First-principles data

## Ga2 O3 Pd1 (space group #166)
DFT-r2SCAN results
remark: the magnetic order is undecided
net magnetic moment μ: 0.11 μB per atom

## YCo3Si (space group R-3m)
DFT-r2SCAN results
net magnetic moment μ: 0.15 μB per atom

## Na2Ti7V2TcO22 (space group R-3)
r2SCAN+U results
remark: the magnetic order is undecided
net magnetic moment μ: 0.00 μB per atom

## Mo1 Se3 (space group #3)
r2SCAN+rVV10 results
net magnetic moment μ: 0.00 μB per atom

## Ge1 Pd1 Y1 (space group #62)
DFT-r2SCAN results
net magnetic moment μ: 0.00 μB per atom

## Zr2FePt (space group Pmma)
DFT-r2SCAN results
remark: the magnetic order is undecided
net magnetic moment μ: 0.39 μB per atom

## Ge1 N6 Ti2 W1 (space group #7)
DFT-r2SCAN results
net magnetic moment μ: 0.00 μB per atom

## C5 Cr12 Ti12 (space group #216)
DFT-r2SCAN results
net magnetic moment μ: 0.46 μB per atom